Simulation summary

Q: What does r2SCAN meta-GGA give for MgRh4Zn5 (C2/m)?
A: The interband ε2 at 0.5 eV is 32, the interband ε2 at 0.75 eV is 30, the interband ε2 at 1 eV is 32, the interband ε2 at 1.25 eV is 29, the interband ε2 at 1.5 eV is 26 and the interband ε2 at 2 eV is 22.

Q: What does r2SCAN meta-GGA give for La2Cu7Al3 (P2/m)?
A: The interband ε2 at 3 eV is 11 and the interband ε2 at 5 eV is 8.3.

Task: estimate the r2SCAN meta-GGA result for WFe2 (P63/mmc).
Answer: interband ε2 at 0.5 eV 75, interband ε2 at 0.75 eV 62, interband ε2 at 1 eV 47, interband ε2 at 1.25 eV 37, interband ε2 at 1.5 eV 35 and interband ε2 at 2 eV 33

Task: estimate the r2SCAN meta-GGA result for Au₄Ag₄Ba₃ (Immm).
Answer: interband ε2 at 0.5 eV 42, interband ε2 at 0.75 eV 44, interband ε2 at 1 eV 33, interband ε2 at 1.25 eV 20, interband ε2 at 1.5 eV 17 and interband ε2 at 2 eV 8.6

Q: What does r2SCAN+rVV10 give for PaTh₃Se₄ (I4/mmm)?
A: The interband ε2 at 3 eV is 8.6 and the interband ε2 at 5 eV is 6.6.

Task: estimate the r2SCAN meta-GGA result for Fe₂TaB₂ (I4/mmm).
Answer: interband ε2 at 0.5 eV 70, interband ε2 at 0.75 eV 41, interband ε2 at 1 eV 30, interband ε2 at 1.25 eV 25, interband ε2 at 1.5 eV 24 and interband ε2 at 2 eV 21

Q: What does r2SCAN meta-GGA give for Zn₃Cu₇La₂ (P2/m)?
A: The interband ε2 at 0.5 eV is 96, the interband ε2 at 0.75 eV is 65, the interband ε2 at 1 eV is 47, the interband ε2 at 1.25 eV is 29, the interband ε2 at 1.5 eV is 19 and the interband ε2 at 2 eV is 7.6.

Task: estimate the r2SCAN meta-GGA result for ZrSiSb (P4/nmm).
Answer: interband ε2 at 0.5 eV 15, interband ε2 at 0.75 eV 12, interband ε2 at 1 eV 12, interband ε2 at 1.25 eV 14, interband ε2 at 1.5 eV 16 and interband ε2 at 2 eV 15

Q: What does r2SCAN+rVV10 give for Ba2PdAgSb2 (P-6m2)?
A: The interband ε2 at 3 eV is 5.9 and the interband ε2 at 5 eV is 6.5.

Q: What does r2SCAN meta-GGA give for PtZrSi₃ (P2/m)?
A: The interband ε2 at 3 eV is 18 and the interband ε2 at 5 eV is 12.

Task: estimate the r2SCAN meta-GGA result for In₃MgSc₂ (Cmmm).
Answer: interband ε2 at 0.5 eV 61, interband ε2 at 0.75 eV 51, interband ε2 at 1 eV 30, interband ε2 at 1.25 eV 26, interband ε2 at 1.5 eV 24 and interband ε2 at 2 eV 24

Task: estimate the r2SCAN meta-GGA result for Mn₂NiSe₄ (Fd-3m).
Answer: interband ε2 at 3 eV 8.9 and interband ε2 at 5 eV 3.9

Task: estimate the r2SCAN meta-GGA result for SnAu₁₁La (C2/m).
Answer: interband ε2 at 3 eV 9.3 and interband ε2 at 5 eV 5.4

Task: estimate the r2SCAN meta-GGA result for Y5PtSe4 (I4/mmm).
Answer: interband ε2 at 0.5 eV 57, interband ε2 at 0.75 eV 45, interband ε2 at 1 eV 18, interband ε2 at 1.25 eV 9.3, interband ε2 at 1.5 eV 6.3 and interband ε2 at 2 eV 4.6

Q: What does r2SCAN meta-GGA give for Al₂Cu₄Mg₃ (C2/m)?
A: The interband ε2 at 3 eV is 12 and the interband ε2 at 5 eV is 4.1.

Task: estimate the r2SCAN meta-GGA result for ScTa6C3S6 (C2/m).
Answer: interband ε2 at 0.5 eV 30, interband ε2 at 0.75 eV 16, interband ε2 at 1 eV 13, interband ε2 at 1.25 eV 12, interband ε2 at 1.5 eV 9.1 and interband ε2 at 2 eV 7.1

Q: What does r2SCAN meta-GGA give for Ag₂Pd₂Sr₃Ge₄ (Immm)?
A: The interband ε2 at 3 eV is 6.3 and the interband ε2 at 5 eV is 8.2.

Task: estimate the r2SCAN meta-GGA result for AgNi2S3 (P-3m1).
Answer: interband ε2 at 3 eV 9.9 and interband ε2 at 5 eV 4.4

Q: What does r2SCAN meta-GGA give for Zn₄CrHf (F-43m)?
A: The interband ε2 at 3 eV is 21 and the interband ε2 at 5 eV is 7.6.

Q: What does r2SCAN meta-GGA give for PdSc₆Si₂ (P-62m)?
A: The interband ε2 at 3 eV is 11 and the interband ε2 at 5 eV is 7.3.

Q: What does r2SCAN meta-GGA give for In₄Pd₄Ca₃ (Immm)?
A: The interband ε2 at 0.5 eV is 83, the interband ε2 at 0.75 eV is 43, the interband ε2 at 1 eV is 28, the interband ε2 at 1.25 eV is 32, the interband ε2 at 1.5 eV is 23 and the interband ε2 at 2 eV is 12.

Task: estimate the r2SCAN meta-GGA result for Pt₂Rh₆Mo (C2/m).
Answer: interband ε2 at 3 eV 20 and interband ε2 at 5 eV 4.8

Q: What does r2SCAN meta-GGA give for Ag3TiS4 (I-42m)?
A: The interband ε2 at 0.5 eV is 11, the interband ε2 at 0.75 eV is 7.4, the interband ε2 at 1 eV is 9.2, the interband ε2 at 1.25 eV is 3.1, the interband ε2 at 1.5 eV is 1.4 and the interband ε2 at 2 eV is 1.6.

Task: estimate the r2SCAN meta-GGA result for PtCaSr₂Ba (P4/mmm).
Answer: interband ε2 at 0.5 eV 32, interband ε2 at 0.75 eV 32, interband ε2 at 1 eV 29, interband ε2 at 1.25 eV 23, interband ε2 at 1.5 eV 15 and interband ε2 at 2 eV 6.4

Task: estimate the r2SCAN+rVV10 result for PtRuBa₂P (P4/nmm).
Answer: interband ε2 at 3 eV 12 and interband ε2 at 5 eV 7.0

Q: What does r2SCAN meta-GGA give for RhNiMg₂Sb₂ (Ibam)?
A: The interband ε2 at 0.5 eV is 47, the interband ε2 at 0.75 eV is 27, the interband ε2 at 1 eV is 22, the interband ε2 at 1.25 eV is 16, the interband ε2 at 1.5 eV is 9.9 and the interband ε2 at 2 eV is 8.4.

Q: What does r2SCAN meta-GGA give for SnPdRh₂ (I4/mmm)?
A: The interband ε2 at 3 eV is 15 and the interband ε2 at 5 eV is 5.6.

Q: What does r2SCAN meta-GGA give for Sc4AuS2 (Cmcm)?
A: The interband ε2 at 3 eV is 7.4 and the interband ε2 at 5 eV is 6.8.

Q: What does r2SCAN meta-GGA give for MgZr2Al2 (P4/mbm)?
A: The interband ε2 at 0.5 eV is 43, the interband ε2 at 0.75 eV is 42, the interband ε2 at 1 eV is 40, the interband ε2 at 1.25 eV is 41, the interband ε2 at 1.5 eV is 29 and the interband ε2 at 2 eV is 17.

Q: What does r2SCAN meta-GGA give for Ga₆PtRuBa₂ (R-3m)?
A: The interband ε2 at 0.5 eV is 55, the interband ε2 at 0.75 eV is 45, the interband ε2 at 1 eV is 26, the interband ε2 at 1.25 eV is 23, the interband ε2 at 1.5 eV is 20 and the interband ε2 at 2 eV is 17.

Task: estimate the r2SCAN meta-GGA result for In₄LaCa (F-43m).
Answer: interband ε2 at 0.5 eV 79, interband ε2 at 0.75 eV 60, interband ε2 at 1 eV 39, interband ε2 at 1.25 eV 38, interband ε2 at 1.5 eV 32 and interband ε2 at 2 eV 18

Q: What does r2SCAN meta-GGA give for SrRu2Al10 (Cmcm)?
A: The interband ε2 at 3 eV is 20 and the interband ε2 at 5 eV is 10.